Calculated properties

NbTa2N3 (P-6), neutral missing Ta atom (v_Ta) (6-fold site), 36-atom supercell, referenced to the pure elements / PET-OMat-S (machine-learned potential) / formation energy 3.29 eV
FeRuBi2O6 (R3), neutral missing Bi atom (v_Bi) (site 1 of 2), 30-atom supercell, referenced to the pure elements / PBE (remark: not the ground state; doubtful) / formation energy 0.87 eV
BeZnS2 (P3m1), neutral Be-on-S antisite (next to 3 Be and 1 Zn), under -3% of biaxial strain in the (0001) plane, 36-atom cell, from the pure elements / PBEsol (remark: doubtful: it includes the strain energy of another functional's geometry) / formation energy 7.47 eV
Cu2Sb-type AlMnGe, neutral missing Ge atom (v_Ge), 24-atom supercell, referenced to the pure elements / MACE-MPA-0 (machine-learned potential) / formation energy 2.22 eV
Ti5Si3C (P63/mcm), neutral C antisite on the Si site (C_Si), 36-atom supercell, referenced to the pure elements / PBE (remark: doubtful: it includes the strain energy of another functional's geometry) / formation energy 1.84 eV
Sn2GeSiO8 (C2/m), neutral Ge antisite on the Sn site (Ge_Sn), 36-atom supercell, referenced to the pure elements / PBEsol (remark: doubtful: it includes the strain energy of another functional's geometry) / formation energy -0.70 eV
Al6CoIr5 (Cmmm), neutral Al antisite on the Ir site (Al_Ir) (site 3 of 3), 36-atom supercell, referenced to the pure elements / PBE / formation energy 2.27 eV
Ga3B2As5 (Cm), neutral B self-interstitial (B_i), 30-atom supercell, referenced to the pure elements / r²SCAN+D3(BJ) (remark: doubtful: it includes the strain energy of another functional's geometry) / formation energy 2.74 eV
Al2Ti (Cmmm), neutral missing Al atom (v_Al) (site 3 of 3), 36-atom supercell, Ti-rich conditions / SevenNet-l3i5 (machine-learned potential) / formation energy 1.29 eV
GeSn3Si2N8 (C2), neutral Si antisite on the Sn site (Si_Sn) (site 2 of 2), 28-atom supercell, referenced to the pure elements / PBEsol (remark: doubtful) / formation energy -3.33 eV
YSc2InN4 (P2/m), neutral Sc-on-Y antisite, 32-atom cell, from the pure elements / PBE (remark: doubtful: it includes the strain energy of another functional's geometry) / formation energy -0.62 eV
Ga3Al5Te4Se4, neutral Al antisite on the Ga site (Al_Ga) (next to 1 Al and 3 Se) in a sheet, 32-atom supercell, referenced to the pure elements / MACE-MPA-0 (machine-learned potential) / formation energy -0.10 eV